Simulation summary

At the PBE+D3(BJ) level, a neutral S vacancy in TaNbSSe3 (P3m1) (24-atom cell) shows a mean outward shift of the defect site's first shell of neighbours of 0.191 Å and a largest shift of a host atom of 0.381 Å.

At the PBEsol level, a neutral Y-on-Sc antisite (site 2 of 3) in YSc2N3 (P4/mmm) (48-atom cell) shows a mean outward shift of the defect site's first shell of neighbours of 0.068 Å and a largest shift of a host atom of 0.127 Å.

At the rVV10 level, a neutral Ge vacancy in Ge2Sc2Te5 (P-3m1) (36-atom cell) shows a mean outward shift of the defect site's first shell of neighbours of -0.007 Å and a largest shift of a host atom of 0.305 Å.

According to PBE+D3(BJ), a neutral missing S atom (V_{S}) (next to 3 Tl) in GaTlSSe (P3m1) (32-site supercell) has a mean outward shift of the defect site's first shell of neighbours of -0.151 Å and a largest shift of a host atom of 1.025 Å.

According to r²SCAN, a neutral missing Ir atom (V_{Ir}) in PtIr (R-3m) (32-site supercell) has a mean outward shift of the defect site's first shell of neighbours of -0.022 Å and a largest shift of a host atom of 0.089 Å.

At the PBEsol level, a neutral Ga-on-Cu antisite in chalcopyrite CuGaSe2 (I-42d) (32-atom cell) shows a mean outward shift of the defect site's first shell of neighbours of 0.122 Å and a largest shift of a host atom of 0.124 Å.

At the PBEsol level, a neutral missing S atom (V_{S}) in pyrite-type NiS2 (24-site supercell) shows a mean outward shift of the defect site's first shell of neighbours of 0.070 Å and a largest shift of a host atom of 0.121 Å.

According to PBEsol, a neutral N vacancy (site 2 of 8) in In3Al5N8 (P3m1) (48-atom cell) has a mean outward shift of the defect site's first shell of neighbours of -0.116 Å and a largest shift of a host atom of 0.173 Å.

At the PBE level, a neutral missing Al atom (V_{Al}) (site 3 of 4) in ordered Ga0.2Al0.8P (Cm) (30-site supercell) shows a mean outward shift of the defect site's first shell of neighbours of -0.072 Å and a largest shift of a host atom of 0.114 Å.

At the PBE+D3(BJ) level, a neutral missing Mo atom (V_{Mo}) in MoWS3Se (Cm) (36-site supercell) shows a mean outward shift of the defect site's first shell of neighbours of -0.015 Å and a largest shift of a host atom of 0.119 Å.

At the PBE level, a neutral Si-on-Ge antisite (site 1 of 4) in Ge2Si3 (R3m) (40-atom cell) shows a mean outward shift of the defect site's first shell of neighbours of -0.039 Å and a largest shift of a host atom of 0.047 Å.

According to r²SCAN+rVV10, a neutral Te vacancy in Ge4SSe2Te (Pm) (32-atom cell) has a mean outward shift of the defect site's first shell of neighbours of -0.535 Å and a largest shift of a host atom of 0.612 Å.

According to r²SCAN, a neutral missing Si atom (V_{Si}) (next to 1 Ge and 3 Sn) in ordered Si0.5Ge0.25Sn0.25 (P3m1) (36-site supercell) has a mean outward shift of the defect site's first shell of neighbours of -0.300 Å and a largest shift of a host atom of 0.345 Å.

According to PBEsol, a neutral missing Al atom (V_{Al}) (site 2 of 6) in Al12WNbTa2 (Pmmm) (32-site supercell) has a mean outward shift of the defect site's first shell of neighbours of -0.035 Å and a largest shift of a host atom of 0.075 Å.

According to r²SCAN, a neutral missing vanadium atom (Va_{V}) in VTiC2 (R-3m) (28-site supercell) has a mean outward shift of the defect site's first shell of neighbours of 0.065 Å and a largest shift of a host atom of 0.078 Å.

At the PBE level, a neutral K-on-Cs antisite in elpasolite Cs2KScCl6 (Fm-3m) (30-atom cell) shows a mean outward shift of the defect site's first shell of neighbours of -0.026 Å and a largest shift of a host atom of 0.043 Å.